Simulation summary

According to optB88-vdW, ZnCd2MgSe4 [Pm, #6] has a hole mass (harmonic mean over directions) of 0.271 m_e. At the rVV10 level, MoWSSe3 [Pmn21, #31] shows a hole mass (harmonic mean over directions) of 0.929 m_e, a shear modulus (Hill average) of 33.25 GPa, a Young's modulus (Hill average) of 82.22 GPa and a Poisson's ratio (Hill average) of 0.236. According to PBEsol, YTeBr [P4/nmm] (remark: doubtful) has a hole mass (harmonic mean over directions) of 0.353 m_e. According to PBEsol, SnCaBa2Te4 [P2/m, #10] (remark: doubtful) has a hole mass (harmonic mean over directions) of 0.623 m_e. At the PBEsol level, K5AuO2S [P4/mmm] (remark: doubtful) shows a hole mass (harmonic mean over directions) of 2.143 m_e. According to LDA, Zn2CdRb2O4 [C2/m, #12] (remark: doubtful) has a hole mass (harmonic mean over directions) of 1.534 m_e. According to PBEsol, Mg6SeS5 [P-62m, #189] has a hole mass (harmonic mean over directions) of 0.540 m_e, a shear modulus (Hill average) of 43.67 GPa, a Young's modulus (Hill average) of 109.6 GPa, a highest zone-centre vibration of the computed cell of 403.8 cm⁻¹, an energy of mixing from MgSe and MgS in the P63/mmc structure of 6.580 meV/atom and a Poisson's ratio (Hill average) of 0.255. According to rVV10, Hg2I4BrCl [P1, #1] (remark: doubtful) has a hole mass (harmonic mean over directions) of 1.369 m_e. According to revTPSS, ThZnN2 [Pmmn, #59] has a hole mass (harmonic mean over directions) of 1.210 m_e. At the LAK level, RbSe3Br [R3m] (remark: doubtful) shows a hole mass (harmonic mean over directions) of 2.560 m_e. According to PBEsol, LaAuO3 [Ama2] has a hole mass (harmonic mean over directions) of 1.649 m_e, a shear modulus (Hill average) of 50.01 GPa, a Young's modulus (Hill average) of 130.8 GPa, a Poisson's ratio (Hill average) of 0.308 and a longitudinal speed of sound in a polycrystal of 4.577 km/s. At the LDA level, HgNa2S2 [I4/mmm, #139] (remark: doubtful) shows a hole mass (harmonic mean over directions) of 0.835 m_e. According to LDA, InGa2Al3P6 [P3m1] has a hole mass (harmonic mean over directions) of 0.360 m_e. At the AM05 level, AlGaInN3 [Cmc21, #36] (remark: doubtful) shows a hole mass (harmonic mean over directions) of 0.538 m_e. At the r²SCAN level, Mg4S2SeTe [Cm, #8] (remark: doubtful) shows a hole mass (harmonic mean over directions) of 0.463 m_e. According to mBEEF, AuAsO4 [I-4, #82] has a hole mass (harmonic mean over directions) of 3.621 m_e.